First-principles data

## O-deficient, Y-doped monoclinic ZrO2 (P21/c), 12.5% of cation sites holding Y and 3.12% of O sites empty for charge neutrality, stress-free, one quasi-random Zr28Y4O62 cell
r²SCAN results
remark: not checked against measurements
calculated VBM–CBM gap (counting any defect levels): 4.00 eV

## interstitial O in amorphous InGaZnO4 (cooling rate of 3 × 10¹² K/s), at a site where it rests at charge 0 as a peroxide ion, with O bonded to Ga at 1.98 Å, In at 2.39 Å, In at 2.48 Å, and O bonded to Zn at 2.09 Å, Zn at 2.12 Å, Ga at 2.13 Å, Fermi level at the conduction band minimum, against ½O2
HISS results
remark: a learned potential made the glass; not checked against measurements, and a related check on crystals missed; a single hole may be bound too weakly; one site in one model
formation energy at charge -1: 0.25 eV

## gaseous Al(N(CH3)2)2F
PBE0-D3(BJ) results
permanent electric dipole moment: 1.98 D
E_HOMO: -6.17 eV
calculated energy gap between the HOMO and LUMO: 5.72 eV
zero-point energy: 440.1 kJ/mol
Sm° (T = 298 K): 433 J/(mol K)

## a-Ta2O5 with a surface OH coverage of 4.7 per nm², reaction O-H* + Hf(MeCp)2Me2 → O-Hf(MeCp)2Me* + CH4 (Hf(MeCp)2Me2 = dimethylbis(methylcyclopentadienyl)hafnium), 1.27 nm² cell, gas at 10 Pa
transition-state theory on rev-vdW-DF2//r2SCAN+rVV10 results
remark: this method missed its lab check on sticking probabilities; one patch of a glass that a learned potential made; the saddle covers only part of the step; the slab has a lower form
log10(net TOF / s⁻¹) at 150 °C, without competing reactions: 4.1
log10(net TOF / s⁻¹) at 250 °C, without competing reactions: 4.1
log10(net TOF / s⁻¹) at 350 °C, without competing reactions: 3.9
log10(net TOF / s⁻¹) at 450 °C, without competing reactions: 3.5

## SiO2 on Si0.75Ge0.25(001) strained to Si, O atom (bonded to 2 Si at 1.61 to 1.67 Å with an angle of 137°; 2.8 Å from the defect's centre; 0.7 Å into the amorphous SiO2 from the interface) at interstitial H (charge -1; 3.3 Å into the amorphous SiO2 from the interface) in a stack
HSE06 results
remark: one small model of the interface; the alloy is an ordered stand-in; a bond of the stack has broken
O IAO charge (ground state): -0.90 e

## reaction of aqueous [SnF(H2O)3]⁺ with F⁻ yielding dissolved [SnF2(H2O)] plus 2 H2O
r2SCAN-D4/SMD//B3LYP-D4 with no outer waters results
remark: the same calculation in ωB97M-V/SMD missed its lab check; the method's mean absolute error on like measurements is 8.8 log units
log stability constant (log₁₀ K) at 25 °C: 20.5

## Cl-terminated Si(100)-(2×1) (one Cl per dimer atom), etch step (*Si)2(*SiCl)SiCl → the surface without it + SiCl2(g) (SiCl2 leaving, with its neighbour's Cl; biaxially strained by -2%), 1.14 nm² cell
r2SCAN+rVV10 results
remark: its k-points omit Γ, so the gap may be too wide
calculated gap between the highest occupied and lowest unoccupied levels of the thin slab before reaction, including surface states: 1.44 eV

## a-In-Ga-O (cation ratio In:Ga = 1:5), In atom (with a share of the trapped electrons; neighbours O at 2.15, 2.15, 2.28 and 2.35 Å; nearest metal In at 2.94 Å; 2.03 Å from the defect) at an O vacancy (charge 0; the missing O was bonded to 2 In and 2 Ga; nearest metals In at 2.0 Å, In at 2.0 Å, Ga at 2.1 Å, Ga at 2.5 Å and Ga at 3.1 Å)
r²SCAN results
remark: a learned potential made the glass
ns(defect) − ns(no defect) within the same atom's sphere: 0.13